Calculated properties

We ran r²SCAN on WRe₂Fe₂CoP₃(011) [Pnma] and found that its work function is 4.4 eV.
We ran r²SCAN on BaRu₂Al₉(112̄0) [P6/mmm] and found that its work function is 3.9 eV.
We ran r²SCAN on Y₅Ta₂O₁₂(101̄) [C2/m] and found that its work function is 2.8 eV.
When the (10-10) surface of Sc2Mg3Sn3 [P63/mcm] is calculated with r²SCAN, the work function is 3.6 eV.
When the (0001) surface of Co2NiPt3 [P-3m1] is calculated with r²SCAN, the work function is 4.9 eV.
We ran r2SCAN+rVV10 on TiBe₃(011̄2) [R3̄m] and found that its work function is 4.3 eV.
We ran r²SCAN on WCo₂Be(110) [Fm3̄m] and found that its work function is 4.8 eV.
We ran PBEsol on TiNbAl(110) [I4mm] and found that its work function is 4.7 eV.
We ran r²SCAN on the (104) surface of LaNi3Ge3 [P4/nmm] (no spin) and found that its work function is 4.1 eV.
We ran PBEsol on B82 Ni₂In(101̄1) (spin-restricted) and found that its work function is 4.4 eV.
When the (0001) surface of Hf9Ta7N24 [R-3] is calculated with r²SCAN, the work function is 5.6 eV.
We ran r²SCAN on the (100) surface of NdOs4P12 [Im-3] and found that its work function is 4.6 eV.
When TcFeAl₂(331) [Fm3̄m] is calculated with r²SCAN, the work function is 4.5 eV.
We ran r2SCAN+rVV10 on the (111) surface of C15 LaOs2 [Fd-3m] and found that its work function is 2.5 eV.
When CaPdGe₃(211) [Pm3̄n] is calculated with r²SCAN, the work function is 4.0 eV.
When ordered RhIn₀.₈Al₀.₂(510) [C2/m] is calculated with r2SCAN+rVV10, the work function is 4.8 eV.
When CsIr₄GaAl₂Ge(001) [P4/nmm] is calculated with r2SCAN+rVV10, the work function is 1.7 eV.
We ran r²SCAN on YMg₇(130) [Cmcm] and found that its work function is 3.6 eV.
We ran r²SCAN on the (100) surface of Zr2Ir [I4/mcm] and found that its work function is 3.8 eV.
We ran r²SCAN on Ti₄N₅(100) [I4/m] and found that its work function is 4.3 eV.
When the (112) surface of Pd3S [Cmcm] is calculated with r²SCAN, the work function is 5.2 eV.
When Sc₅AgIn₂(221) [Cmmm] is calculated with r²SCAN, the work function is 3.8 eV.
When Zr₈C₇Te₂(0001) [P3̄m1] is calculated with r²SCAN, the work function is 4.4 eV.
When Ga₅Ti₆O₁₆(0001) [R3̄m] is calculated with r²SCAN, the work function is 4.7 eV.
We ran r²SCAN on Ba₂La₃AsSe₂S₂(001) [I4/mmm] and found that its work function is 1.1 eV.
We ran r²SCAN on RbReO₃(010) [Cmmm] and found that its work function is 1.3 eV.
We ran r²SCAN on Nb₃GaSi₅(100) [C2] and found that its work function is 4.0 eV.
When ZrSi(110) [I4₁/amd] is calculated with r²SCAN, the work function is 4.1 eV.
We ran r²SCAN on ZrSiO(203) [P4/nmm] and found that its work function is 4.3 eV.
We ran r²SCAN on Hf₆N(001) [Pmma] and found that its work function is 3.7 eV.
We ran r²SCAN on the (001) surface of MnOs2 [P2/m] and found that its work function is 5.3 eV.
When Mo₂ReAl(110) [Fm3̄m] is calculated with r²SCAN, the work function is 4.7 eV.